With r²SCAN+U, we obtain for Ba₃Ni₂O₅ (space group #51) a net magnetization of 0.00 μB/atom.
With r2SCAN meta-GGA, we obtain for Pd₂InF₇ (space group #20) a net magnetization of 0.00 μB/atom.
Calculations on CsRb₂Ag₃Bi₂ (space group #166) with r2SCAN meta-GGA yield a net magnetization of 0.00 μB/atom.
Calculations on TaSb₂₅Se₄₀ (space group #146) with r²SCAN+rVV10 yield a net magnetization of 0.00 μB/atom.
Calculations on V₂Si (space group #140) with r2SCAN meta-GGA (remark: the magnetic order is undecided) yield a net magnetization of 0.20 μB/atom.
Calculations on Nb₄Co₂N (space group #227) with r2SCAN meta-GGA yield a net magnetization of 0.43 μB/atom.
Calculations on Nb₂V₅Cu₃ (space group #25) with r2SCAN meta-GGA yield a net magnetization of 0.02 μB/atom.
Calculations on SrCrSnAs₂ (space group #57) with r2SCAN meta-GGA yield a net magnetization of 0.00 μB/atom.
With optB86b-vdW, we obtain for alpha-CF₄ a net magnetization of 0.00 μB/atom.
Calculations on VRu₂B (space group #2) with r2SCAN meta-GGA yield a net magnetization of 0.00 μB/atom.
Calculations on Nb₃C₂N (space group #194) with r2SCAN meta-GGA yield a net magnetization of 0.00 μB/atom.
Calculations on LaIrSi (space group #129) with r²SCAN+rVV10 yield a net magnetization of 0.00 μB/atom.
Calculations on HfCo₂Bi (space group #51) with r²SCAN+rVV10 (remark: the magnetic order is undecided) yield a net magnetization of 0.58 μB/atom.
Calculations on CaSc₂O₃ (space group #164) with r2SCAN meta-GGA yield a net magnetization of 0.00 μB/atom.
Calculations on Co₃RhSi₂ (space group #129) with r2SCAN meta-GGA (remark: the magnetic order is undecided) yield a net magnetization of 0.50 μB/atom.
Calculations on LaTi₃O₆ (space group #12) with r²SCAN+U yield a net magnetization of 0.00 μB/atom.
With r2SCAN meta-GGA, we obtain for Ga3AlO6 (space group Cm) a net magnetization of 0.00 μB/atom.
Calculations on ordered Sc₀.₂₅Ga₀.₇₅N (space group #156) with r2SCAN meta-GGA yield a net magnetization of 0.01 μB/atom.
With r2SCAN meta-GGA, we obtain for orthorhombic Ti₃Sn a net magnetization of 0.00 μB/atom.
Calculations on InTiO₃ (space group #147) with r²SCAN+U yield a net magnetization of 0.00 μB/atom.
With r2SCAN meta-GGA, we obtain for NaAl(CO₃)(OH)₂ (space group #74) a net magnetization of 0.00 μB/atom.
Calculations on chalcopyrite CuFeS₂ with r2SCAN meta-GGA yield a net magnetization of 0.00 μB/atom.
Calculations on Mn₃Te₂Cl₄ (space group #14) with r²SCAN+rVV10 yield a net magnetization of 0.00 μB/atom.
Calculations on Ti3V2N5 (space group P63/mmc) with r2SCAN meta-GGA yield a net magnetization of 0.00 μB/atom.
Calculations on MnNBr (space group #59) with r²SCAN+rVV10 (remark: the magnetic order is undecided) yield a net magnetization of 1.00 μB/atom.
With r²SCAN+rVV10, we obtain for Sr₃SnSe₄ (space group #221) a net magnetization of 0.00 μB/atom.
Calculations on Na₄MoSe₅ (space group #166) with r2SCAN meta-GGA yield a net magnetization of 0.03 μB/atom.
With r2SCAN meta-GGA, we obtain for BaZnSb2O5 (space group I-4c2) a net magnetization of 0.00 μB/atom.
Calculations on SrMn2Co2Al2Ge2 (space group P4mm) with revTPSS (remark: the magnetic order is undecided) yield a net magnetization of 0.49 μB/atom.
Calculations on Fe8Sn (space group R-3) with r2SCAN meta-GGA yield a net magnetization of 2.32 μB/atom.
Calculations on Cs2KLi2I5 (space group C2/m) with r2SCAN meta-GGA yield a net magnetization of 0.00 μB/atom.
With r2SCAN meta-GGA, we obtain for Ba₂NiRuTe₆ (space group #18) a net magnetization of 0.00 μB/atom.